Simulation summary

* ordered CdS$_{0.25}$Te$_{0.75}$ (Amm2), arsenic substitutional on tellurium (site 2 of 2), substituted fraction x = 1/12: DFT (r2SCAN) energy of substitution 1.58 eV
* BaF$_{4}$H$_{2}$O$_{2}$Te (Pmn2$_{1}$), bismuth substitutional on tellurium, substituted fraction x = 1/4: DFT-PBEsol energy of substitution 0.76 eV
* Al$_{5}$Co$_{2}$Ir$_{2}$Pt (P$\bar{1}$), gallium substitutional on aluminum (next to 6 Al, 3 Co, 4 Ir and 1 Pt), substituted fraction x = 1/15: PET-OMAD-S (machine-learned potential) energy of substitution 0.83 eV
* Ir$_{5}$SrZn$_{7}$ (C2), aluminum substitutional on zinc (next to 4 Ir and 6 Zn), substituted fraction x = 1/14: DFT-PBEsol energy of substitution -0.73 eV
* CaGe$_{2}$O$_{5}$ (Pbam), cadmium substitutional on calcium, substituted fraction x = 1/4: DFT-PBEsol energy of substitution 4.69 eV
* α-Si$_{2}$Sr, germanium substitutional on silicon, substituted fraction x = 1/16: DFT-PBEsol energy of substitution -0.06 eV
* GaMg$_{2}$ (P$\bar{6}$2m), cadmium substitutional on magnesium (next to 6 Ga and 6 Mg), substituted fraction x = 1/24: DFT-PBEsol energy of substitution -0.04 eV
* β-As$_{2}$Te$_{3}$ (R$\bar{3}$m), lutetium substitutional on tellurium (3-fold site), substituted fraction x = 1/21: SevenNet-l3i5+D3(BJ) (machine-learned potential) energy of substitution -1.61 eV
* Fe$_{2}$MgO$_{4}$ (P2/m), ruthenium substitutional on iron, substituted fraction x = 1/8: WC (remark: doubtful: it includes the strain energy of another functional's geometry) energy of substitution 2.95 eV
* LaPSc (I4/mmm), lutetium substitutional on scandium, substituted fraction x = 1/10: DFT-PBEsol energy of substitution 0.32 eV
* MgSe$_{8}$Zr$_{4}$ (C2/m), iodine substitutional on selenium (site 1 of 3), substituted fraction x = 1/16: MS0 (remark: doubtful: it includes the strain energy of another functional's geometry) energy of substitution 0.87 eV
* AgZn$_{2}$Zr (Fm$\bar{3}$m), aluminum substitutional on zinc, substituted fraction x = 1/16: hybrid DFT (HSE06) energy of substitution 0.00 eV
* AuInSe$_{3}$Sn (Cmcm), lead substitutional on tin, substituted fraction x = 1/6: DFT (r2SCAN) energy of substitution -0.36 eV
* AlAs$_{6}$Ga$_{3}$In$_{2}$ (Pmm2), tin substitutional on arsenic (site 4 of 4), substituted fraction x = 1/12: r2SCAN+D3(BJ) (remark: doubtful: it includes the strain energy of another functional's geometry) energy of substitution 1.61 eV
* L12 Pt$_{3}$Sn, zinc substitutional on platinum, substituted fraction x = 1/24: PET-OMat-S (machine-learned potential) energy of substitution -0.03 eV
* rock-salt MgSe, tin substitutional on magnesium, substituted fraction x = 1/27: r2SCAN+rVV10 energy of substitution 2.62 eV
* B2 VRu (Pm-3m), Sb substituting for V, 1 in 16: PET-OMat-S (machine-learned potential) energy of substitution 0.43 eV
* CdSe$_{2}$Sn (P4/mmm), antimony substitutional on cadmium, substituted fraction x = 1/8: PET-MAD-S 1.6 (machine-learned potential) energy of substitution 1.39 eV
* FeIr$_{3}$ (Pm$\bar{3}$m), indium substitutional on iridium, substituted fraction x = 1/24: DFT (r2SCAN) energy of substitution 0.40 eV
* Au$_{3}$Co$_{2}$Hf$_{3}$ (P$\bar{6}$2m), platinum substitutional on gold, substituted fraction x = 1/9: hybrid DFT (HSE06) (remark: doubtful: it includes the strain energy of another functional's geometry) energy of substitution -1.22 eV
* InPd (Pm$\bar{3}$m), silicon substitutional on palladium, substituted fraction x = 1/16: DFT (r2SCAN) energy of substitution 2.76 eV
* CdSe (Fm-3m), Cu substituting for Cd, 1 in 16: DFT (r2SCAN) energy of substitution 1.62 eV
* CoHfInPt (R3m), mercury substitutional on indium, substituted fraction x = 1/8: DFT-PBEsol energy of substitution 0.63 eV
* Al$_{3}$AsGa$_{3}$Sb$_{5}$ (Pm), indium substitutional on gallium (site 1 of 3), substituted fraction x = 1/6: DFT (LDA) (remark: doubtful: it includes the strain energy of another functional's geometry) energy of substitution 0.12 eV